Simulation summary

compound  symmetry  system  functional  remark  result
Ni/Si-terminated NiSi(111) with one Si atom 4.9 Å below the surface replaced by As  -  unit cell with b < a < c  r²SCAN+rVV10 on rescaled rev-vdW-DF2 geometries  the same calculation in rev-vdW-DF2 missed its lab check on pure metals  substitutional impurity formation energy (μ_As set by gaseous AsH3 minus 3/2 H2, μ_Si by bulk solid Si) 0.04 eV
amorphous 5:1:3 indium-gallium-zinc oxide  -  O atom (bonded to 1 In and 3 Zn; 3.72 Å from the defect) at an O vacancy (charge +2; the missing O was bonded to 2 In, 1 Ga and 1 Zn; nearest metals In at 2.3 Å, In at 2.3 Å, Zn at 2.5 Å, Ga at 2.9 Å and In at 3.3 Å)  LAK on r²SCAN geometries  such values missed their lab check; a learned potential made the glass; the structure isn't a minimum in HSE06; includes a lasting rearrangement of the glass  nuclear quadrupole coupling constant C_Q of ¹⁷O 2.74 MHz
B substituting for the C atom at a dangling-bond site (three Si back bonds) near the interface between SiO2 and the polar faces of 4H-SiC  -  d = 0.9 Å into 4H-SiC, interface 2: SiO2/C-face 4H-SiC(000-1)  HISS  one site in one model; shallow levels aren't counted  stable charge state at the VBM of 4H-SiC 1 e; stable charge state for EF at the 4H-SiC conduction band minimum -1 e
gaseous MgCpBr  -  name: bromo(cyclopentadienyl)magnesium  ωB97X-D3(BJ)  -  centre-to-ligand Mg–C distance 2.290 Å; distance between the magnesium and bromine atoms 2.333 Å; Br–Mg–Cp(centroid) angle 180 degrees
β-Si3N4  P63/m  interstitial Ti, charge +2, spin 1, about S6 symmetry, nucleus: Ti with 6 N at 2.39 Å, part of the defect and with the most spin  HSE06  -  net unpaired spin inside the atomic Voronoi polyhedron 1.765 electrons; PAW-sphere s spin population of the atom 0.010 electrons; integrated p spin density inside the atomic PAW sphere 0.010 electrons; integrated d spin density inside the atomic PAW sphere 1.601 electrons
the transition state of the gas-phase protolysis Si(CH3)3(N(CH3)2) + HCl → SiCl(CH3)2(N(CH3)2) + CH4  -  singlet path  ωB97X-D3(BJ)  -  absolute value of the imaginary frequency 357 cm-1; Si–H distance for the extra bond between the two reactants 1.91 Å; MBO(Si–H) for the additional bond between reactants 1 and 2 0.14; net charge of the first reactant fragment from Hirshfeld population analysis 0.38 e
clean RuAl(110)  -  Cl atom (bonded to Al, and to Ru of the surface; one of 2 alike) of intact adsorbed AlMeCl2, coverage 1.00 × 10¹⁴ cm⁻²  RPBE ΔSCF on r²SCAN+rVV10 geometries  its lab check passed, but had no case like this; at best metastable, as a reacted form is lower  Fermi-referenced Cl 2p3/2 XPS binding energy calibrated to a single measured peak 198.79 eV
bare α-quartz SiO2(0001), closed by siloxane bridges  -  band of the symmetric C-H stretch of CH3 bonded to N (the higher in wavenumber of 2 such; one mode per cell) at the reacting site after the step Hf(NEtMe)4 → Hf(NEtMe)3* + NEtMe*, simulation cell of 1.4 nm²  r²SCAN+rVV10  not checked against measurements; the product may have lower forms  infrared intensity per cell for polarization perpendicular to the surface 3.0 km/mol
reaction Ir(cod)(Cp)* + O* → Ir(cyclo[CCHCHCHCH])(cod)* + OH* on Ir(211)  -  cod: 1,5-cyclooctadiene  harmonic transition-state theory on rev-vdW-DF2  this method missed its lab check on barriers  log10 of the forward rate coefficient in s⁻¹ per surface site at 200 °C, for unit coverages of the reactants 0.8; log10 of the forward rate coefficient in s⁻¹ per surface site at 300 °C, for unit coverages of the reactants 2.9; log10 of the forward rate coefficient in s⁻¹ per surface site at 400 °C, for unit coverages of the reactants 4.4; base-10 logarithm of the per-site reverse rate constant in s⁻¹ at 300 °C and unit coverages -23.5
clean GaN(10-10)  -  surface N atom (bonded to 3 Ga, and to C of the adsorbate; 0.1 Å above the adsorbate-free surface's top heavy atom) beside reacted InMe3 (split into CH3In (on Ga and N), CH3 (on N) and CH3 (on Ga)), coverage 1.01 × 10¹⁴ cm⁻²  HSE06 ΔSCF on r²SCAN+rVV10 geometries  its lab check passed, but had no case like this; other products may be lower  N 1s binding energy (referenced to the vacuum level of the adsorbate-free surface, calibrated to one measured line) 402.79 eV; N 1s CLS relative to the substrate component 1.00 eV
zinc-blende aluminum phosphide  F-43m  silicon-on-aluminum substitution (SiAl), each chemical potential set to the energy per atom of the pure element  rev-vdW-DF2 with HSE06 band edges  not checked against measurements  midgap formation energy 0.96 eV; q minimizing the formation energy E_f(q) at EF = Eg/2 above the VBM 1 e
zinc-blende SiGe  -  silicon–germanium divacancy (VSi–VGe), an ordered alloy, charge -3, spin 1/2, about C1 symmetry, nucleus: Si with 4 Ge at 2.41 to 2.45 Å, 5.69 Å from the atom with the most spin  HSE06  sensitive to the k-mesh; the isotropic part lacks core polarization  isotropic part of the ²⁹Si hyperfine tensor -37.3 MHz; ²⁹Si anisotropic hyperfine parameter b (with A∥ = a + 2b) -5.19 MHz
isolated Al⁰–As⁰ atom pair  -  lowest-energy spin-unrestricted solution found  scalar-relativistic r²SCAN  -  spin-squared expectation value ⟨S²⟩ at 1.8 Å 0.00; spin-squared expectation value ⟨S²⟩ at 2 Å 2.01; spin-squared expectation value ⟨S²⟩ at 2.2 Å 2.01
a-Al2O3 (7.2 OH/nm²)  -  surface Al atom (bonded to 4 O, and to O of the adsorbate; 3.2 Å below the adsorbate-free surface's top heavy atom; one of 2 alike) beside reacted MeCHO (bonded to the surface, from which H2O came loose), coverage 0.90 × 10¹⁴ cm⁻²  HSE06 ΔSCF on r²SCAN+rVV10 geometries  one small patch, and a learned potential made the glass; the surface is metastable, as it has a lower form; other products may be lower  Al 2p3/2 CLS relative to the substrate component 0.54 eV
OH-terminated a-MoO3 (4.1 OH/nm²) as a model for molybdenum native oxide  -  acetylacetone (enol) adsorbed, supercell area of 1.46 nm²  transition-state theory on r²SCAN+rVV10  not checked against measurements; a structure isn't fully relaxed; one patch of a glass that a learned potential made  Arrhenius Ea for molecular desorption at 250 °C 0.97 eV; log10 of the attempt frequency for molecular desorption in s⁻¹ at 250 °C 18.5; lg(k_des/s⁻¹), molecular desorption, T = 150 °C 6.8; lg(k_des/s⁻¹), molecular desorption, T = 250 °C 9.1; lg(k_des/s⁻¹), molecular desorption, T = 350 °C 10.6; lg(k_des/s⁻¹), molecular desorption, T = 450 °C 11.6
gaseous CI4  -  name: tetraiodomethane  ωB97X-D3(BJ)  -  C partial atomic charge (Hirshfeld) -0.14 e; Hirshfeld partial charge on each iodine atom 0.04 e
substitutional Ru impurity at a lattice site 2.5 Å beneath the (111) surface of Mo  -  -  BEEF-vdW on rescaled rev-vdW-DF2 geometries  the same calculation in rev-vdW-DF2 missed its lab check on pure metals  substitutional energy of Ru at the Mo site (μ_Ru and μ_Mo from the pure solids) 0.55 eV; ΔE_seg (this site minus the equivalent site at 5.2 Å depth) 0.00 eV
orthorhombic titanium disilicide (TiSi2)  Fddd  self-supporting film (orientation (001), thickness 1.07 nm), lattice parameters ordered a < b < c, thickness 5 atomic layers, top face covered with an ordered layer of adsorbed hydrogen at 5.1 atoms/nm², [1-10] transport at 300 K  RPBE on rescaled r²SCAN geometries  not checked against measurements; for the clean film: functionals differ widely on its moments  ballistic conductance normalized to the clean-film value in the same crystallographic direction 0.972
CrBr⁻ formation by electron attachment to gas-phase CrBr2 with loss of a neutral bromine atom  -  -  r²SCAN-D4//ωB97X-D3(BJ)  not checked against measurements; a ground state's spin is unsure  thermochemical onset at 0 K 1.94 eV
orthorhombic Pca2_1 HfO2:Ca (3.12% of cation sites) with compensating vacancies on 1.56% and additional uncompensated vacancies on 1.56% of the O sites  -  fully relaxed, one Hf31CaO62 SQS, uniform shift-across (SA) switching path through Pbcm, O passing through the cation planes  r2SCAN  the same calculation in r2SCAN+rVV10 missed its lab check; real films switch at far lower fields  intrinsic Ec from the steepest slope of the path (forward) 19.1 MV/cm; intrinsic Ec from the steepest slope of the path (backward) 19.3 MV/cm
I adatom on Si-terminated tetragonal MoSi2(112) at an initial O coverage of 14.5 nm⁻²  -  A = 1.24 nm²  r²SCAN+rVV10//rev-vdW-DF2  the same calculation in rev-vdW-DF2 missed its lab check on clean surfaces; the surface itself rearranges; the layer has a lower arrangement that the search missed; may include a further rebuilding of the surface  adsorbate binding energy (negative = attractive) -2.75 eV; adsorption energy difference from the bare surface (positive if weaker) 0.04 eV
one added water molecule (whole or as two hydroxyls) in amorphous Ga-Zn oxide (Ga:Zn = 1:5)  -  at a site beside a void where it rests at charge 0 as two hydroxyls, with O bonded to Zn at 1.94 Å, Zn at 2.01 Å, Zn at 2.36 Å, and O bonded to Zn at 2.12 Å, Zn at 2.13 Å, Zn at 2.14 Å, Fermi level at the conduction band minimum, against water vapour  HSE06 (relaxed in HSE06)  a learned potential made the glass; not checked against measurements, and a related check on crystals missed; without dispersion; one site in one model  formation energy of the defect in the 0 charge state -1.54 eV
*CH3OH → *CH3O + *H over Ru(10-15)  -  -  r²SCAN+rVV10//rev-vdW-DF2  not checked against measurements  reaction energy at infinite separation of the adsorbed species -0.89 eV
(2×1)-reconstructed Si(100) surface with each dimer atom capped by a single H  -  etch step (*Si)2(*SiH)CH + HCl(g) → (*Si)(*SiH)CH2 + *SiCl (HCl breaking the C-Si back bond; C in place of the reacting Si atom), in-plane cell area of 1.18 nm²  HSE06-D3(BJ)//r²SCAN+rVV10 with a ωB97M-V cluster correction  not checked against measurements  adsorption energy ΔE_ads of the unreacted species (more negative = more strongly bound) -0.24 eV; product energy minus the sum of the isolated reactant energies -0.38 eV